First-principles data

Q: What does r2SCAN give for an O atom (bonded to 2 Ga and 1 Zn; 2.67 Å from the defect) at an O vacancy with one H 3.8 Å away (charge -1; as H on metal; the missing O was bonded to 2 Ga and 1 Zn; the metals nearest to the vacant site are Zn at 1.7 Å, Ga at 1.8 Å, Zn at 2.1 Å, Zn at 2.4 Å and Zn at 2.8 Å) in amorphous ternary oxide containing gallium and zinc in a mole ratio of 1 to 2 (remark: such values missed their lab check; a learned potential made the glass; metals trap two of the electrons, and in HSE06 such forms are almost never as stable as charge +1)?
A: The ¹⁷O quadrupolar coupling constant C_Q is 4.13 MHz and the EFG asymmetry parameter η is 0.42.

Q: What does RPBE//rev-vdW-DF2 give for CHC(a) → C2(a) + H(a) on the Ir(100) facet (remark: not checked against measurements)?
A: The energy change of the surface reaction, each species adsorbed on its own is 0.80 eV.